DFT results

Q: What does r2SCAN+SOC give for K2CaZn2Te4 in C2/m?
A: The atomic volume is 32.9 Å³ per atom.